Calculated properties

barium zincate(1 0 0) slab (space group Pnma), 9.0 Å film | HSE06 hybrid DFT | mean distance to the closest neighbouring atom: 2.051 Å | geometric slab thickness excluding atomic radii: 7.703 Å | shortest nearest-neighbor distance: 1.813 Å
Fe3Co2Pt4Ni (space group Pmm2) | r2SCAN meta-GGA | net magnetic moment μ: 1.57 μB/atom
vanadium(III) sulfide(11-20) slab (space group R-3c), 5.6 Å film | HSE06 hybrid DFT (remark: doubtful: a missing or small moment may come from starting with too little spin, or none) | WF: 5.08 eV
Y3IrAg2 (space group P-3m1) | PET-OMat-S (machine-learned potential) | Hill shear modulus: 32.26 GPa | E_VRH: 85.73 GPa | elastic tensor component C11: 128.4 GPa | elastic tensor component C12: 69.52 GPa | elastic tensor component C13: 54.80 GPa | elastic tensor component C33: 135.0 GPa
titanium disilicide (space group C2/c), Pd_Si (12-fold site), 1 in 20 | r2SCAN meta-GGA | electronic density of states near the Fermi level (within about 0.4 eV): 0.338 states/eV per atom
CsIBr2 (space group R-3m), (10-10) surface, 7.4 Å film | DFT (PBEsol) | E_vac − E_VBM: 5.88 eV
MgHf2Pd9 (space group P4/mmm), neutral Va_Pd (site 3 of 4), 24-atom cell, from the pure elements | HSE06 hybrid DFT (remark: doubtful: it includes the strain energy of another functional's geometry) | formation energy E_f: 2.25 eV
NbWSnS6, P_S (next to 2 Nb and 1 W) in a sheet, 1 in 30 | r2SCAN meta-GGA | lattice constant a: 3.371 Å | b lattice parameter: 17.74 Å | thickness excluding van der Waals radii: 3.250 Å | average nearest-neighbor distance at the 3-coordinate dopant site: 2.433 Å | relative change in area per atom: -0.020 %